Simulation summary

VO2(M1) (P21/c) was studied in r2SCAN+U, where its gain of a spin spiral over the lowest collinear order equals 0.0 meV per magnetic atom, its twist of the spin spiral equals 0 ° per nm, its angle from collinear of the spiral's nearest spins that turn equals 0.00 ° and its share of a twist's cost that competing couplings take away equals 10 %.
Within r2SCAN+U, LuVO3 (Pnma) is found to have a gain of a spin spiral over the lowest collinear order of 0.0 meV per magnetic atom, a twist of the spin spiral of 0 ° per nm, an angle from collinear of the spiral's nearest spins that turn of 0.00 ° and a share of a twist's cost that competing couplings take away of 5 %.
Within r2SCAN+U, Y2Co(SO4)2(TeO3)2 (P-1) is found to have a gain of a spin spiral over the lowest collinear order of 0.0 meV per magnetic atom, an angle from collinear of the spiral's nearest spins that turn of 0.00 ° and a twist of the spin spiral of 0 ° per nm.
CoFe2In3AlO10 (R3m) was studied in r2SCAN+U, where its gain of a spin spiral over the lowest collinear order equals 5.2 meV per magnetic atom, its period of the spin spiral equals 9 Å, its angle from collinear of the spiral's nearest spins that turn equals 65 ° and its twist of the spin spiral equals 390 ° per nm.
CoFe2GeTe2 (R3m) was studied in r2SCAN, where its gain of a spin spiral over the lowest collinear order equals 0.0 meV per magnetic atom, its twist of the spin spiral equals 0 ° per nm and its angle from collinear of the spiral's nearest spins that turn equals 0.00 °.
CaMgMnP2 (P3m1) was studied in r2SCAN, where its gain of a spin spiral over the lowest collinear order equals 12.1 meV per magnetic atom, its twist of the spin spiral equals 578 ° per nm, its period of the spin spiral equals 6 Å and its angle from collinear of the spiral's nearest spins that turn equals 60 °.
Fe2MnGa (P4/mmm) was studied in r2SCAN, where its gain of a spin spiral over the lowest collinear order equals 0.0 meV per magnetic atom, its twist of the spin spiral equals 0 ° per nm, its angle from collinear of the spiral's nearest spins that turn equals 0.00 ° and its share of a twist's cost that competing couplings take away equals 70 %.
Within r2SCAN, Mn2CrTeS2 (Ibam) is found to have a gain of a spin spiral over the lowest collinear order of 4.3 meV per magnetic atom, a twist of the spin spiral of 372 ° per nm, a period of the spin spiral of 10 Å and an angle from collinear of the spiral's nearest spins that turn of 15 °.
Gd2W2O9 (P21/c) was studied in r2SCAN, where its gain of a spin spiral over the lowest collinear order equals 0.0 meV per magnetic atom, its angle from collinear of the spiral's nearest spins that turn equals 0.00 ° and its twist of the spin spiral equals 0 ° per nm.
La7Ti4OsO21 (P3c1) was studied in r2SCAN+U, where its gain of a spin spiral over the lowest collinear order equals 2.1 meV per magnetic atom, its period of the spin spiral equals 8 Å, its angle from collinear of the spiral's nearest spins that turn equals 60 ° and its twist of the spin spiral equals 430 ° per nm.
wolframite-type MnMoO4 (P2/c) was studied in r2SCAN, where its gain of a spin spiral over the lowest collinear order equals 0.0 meV per magnetic atom, its twist of the spin spiral equals 0 ° per nm, its angle from collinear of the spiral's nearest spins that turn equals 0.00 ° and its share of a twist's cost that competing couplings take away equals 25 %.
Within r2SCAN, Ba2MgIrO6 (P63mc) is found to have a gain of a spin spiral over the lowest collinear order of 0.7 meV per magnetic atom.
Within r2SCAN+U, AlVO3 (R-3) is found to have a gain of a spin spiral over the lowest collinear order of 0.0 meV per magnetic atom, a share of a twist's cost that competing couplings take away of 30 %, an angle from collinear of the spiral's nearest spins that turn of 0.00 ° and a twist of the spin spiral of 0 ° per nm.
Within r2SCAN, Cs2KCr3H12 (R-3m) is found to have a gain of a spin spiral over the lowest collinear order of 7.8 meV per magnetic atom, a twist of the spin spiral of 364 ° per nm, a period of the spin spiral of 10 Å and an angle from collinear of the spiral's nearest spins that turn of 60 °.
Zn3CoO4 (P3m1) was studied in r2SCAN+U, where its gain of a spin spiral over the lowest collinear order equals 2.2 meV per magnetic atom, its period of the spin spiral equals 5 Å, its angle from collinear of the spiral's nearest spins that turn equals 71 ° and its twist of the spin spiral equals 746 ° per nm.
Within r2SCAN+U+rVV10, Cu2FeGa3O7 (R3m) is found to have a gain of a spin spiral over the lowest collinear order of 22.9 meV per magnetic atom, a twist of the spin spiral of 391 ° per nm, a period of the spin spiral of 9 Å and an angle from collinear of the spiral's nearest spins that turn of 60 °.
Within r2SCAN+U, triclinic NiV2O6 is found to have a gain of a spin spiral over the lowest collinear order of 0.0 meV per magnetic atom, an angle from collinear of the spiral's nearest spins that turn of 0.00 ° and a twist of the spin spiral of 0 ° per nm.
BaFeSi4O10 (P4/ncc) was studied in r2SCAN+U, where its gain of a spin spiral over the lowest collinear order equals 0.0 meV per magnetic atom, its angle from collinear of the spiral's nearest spins that turn equals 0.00 ° and its twist of the spin spiral equals 0 ° per nm.
Within r2SCAN, FePd7 (I4/mmm) is found to have a gain of a spin spiral over the lowest collinear order of 0.0 meV per magnetic atom, a share of a twist's cost that competing couplings take away of 0.00 %, an angle from collinear of the spiral's nearest spins that turn of 0.00 ° and a twist of the spin spiral of 0 ° per nm.
La4Ti2TcO12 (R-3) was studied in r2SCAN+U, where its gain of a spin spiral over the lowest collinear order equals 1.6 meV per magnetic atom, its twist of the spin spiral equals 215 ° per nm, its period of the spin spiral equals 17 Å and its angle from collinear of the spiral's nearest spins that turn equals 60 °.
Within r2SCAN, CaGd2O4 (Fd-3m) is found to have a gain of a spin spiral over the lowest collinear order of 0.0 meV per magnetic atom, an angle from collinear of the spiral's nearest spins that turn of 0.00 ° and a twist of the spin spiral of 0 ° per nm.
ZrV3O9 (Cc) was studied in r2SCAN+U, where its gain of a spin spiral over the lowest collinear order equals 0.0 meV per magnetic atom, its angle from collinear of the spiral's nearest spins that turn equals 0.00 ° and its twist of the spin spiral equals 0 ° per nm.
ZnNiO2 (R-3m) was studied in r2SCAN+U, where its gain of a spin spiral over the lowest collinear order equals 0.5 meV per magnetic atom, its twist of the spin spiral equals 177 ° per nm, its period of the spin spiral equals 20 Å and its angle from collinear of the spiral's nearest spins that turn equals 53 °.
Within r2SCAN+U, Mg9Mn6V5O20 (I-4m2) is found to have a gain of a spin spiral over the lowest collinear order of 1.4 meV per magnetic atom, a twist of the spin spiral of 194 ° per nm and a period of the spin spiral of 19 Å.
PbFe4TeO9 (Pmc21) was studied in r2SCAN, where its gain of a spin spiral over the lowest collinear order equals 19.6 meV per magnetic atom.
CoRu7 (P-6m2) was studied in r2SCAN, where its gain of a spin spiral over the lowest collinear order equals 6.5 meV per magnetic atom, its period of the spin spiral equals 8 Å, its angle from collinear of the spiral's nearest spins that turn equals 69 ° and its twist of the spin spiral equals 476 ° per nm.
MnAuGa (P63/mmc) was studied in r2SCAN, where its gain of a spin spiral over the lowest collinear order equals 0.0 meV per magnetic atom, its twist of the spin spiral equals 0 ° per nm, its angle from collinear of the spiral's nearest spins that turn equals 0.00 ° and its share of a twist's cost that competing couplings take away equals 100 %.
Mg8VO9 (I4/mmm) was studied in r2SCAN, where its gain of a spin spiral over the lowest collinear order equals 0.0 meV per magnetic atom, its share of a twist's cost that competing couplings take away equals 100 %, its angle from collinear of the spiral's nearest spins that turn equals 0.00 ° and its twist of the spin spiral equals 0 ° per nm.
Within r2SCAN, TlFeO3 (R3m) is found to have a gain of a spin spiral over the lowest collinear order of 5.5 meV per magnetic atom, a twist of the spin spiral of 345 ° per nm, a period of the spin spiral of 10 Å and an angle from collinear of the spiral's nearest spins that turn of 63 °.
hexagonal MnNiGe was studied in r2SCAN, where its gain of a spin spiral over the lowest collinear order equals 0.0 meV per magnetic atom, its twist of the spin spiral equals 0 ° per nm, its angle from collinear of the spiral's nearest spins that turn equals 0.00 ° and its share of a twist's cost that competing couplings take away equals 35 %.
Within r2SCAN+U, CaFe4V2O12 (R3m) is found to have a gain of a spin spiral over the lowest collinear order of 12.4 meV per magnetic atom, a twist of the spin spiral of 360 ° per nm, a period of the spin spiral of 10 Å and an angle from collinear of the spiral's nearest spins that turn of 62 °.
Within r2SCAN+U, La2Ni2O5 (C2/c) is found to have a gain of a spin spiral over the lowest collinear order of 0.0 meV per magnetic atom, a share of a twist's cost that competing couplings take away of 0.00 %, an angle from collinear of the spiral's nearest spins that turn of 0.00 ° and a twist of the spin spiral of 0 ° per nm.